{"formula": "Sc8GeP3Te4", "sg": "R-3m", "xc": "DFT-r2SCAN", "volume per atom [Å³ per atom]": 22}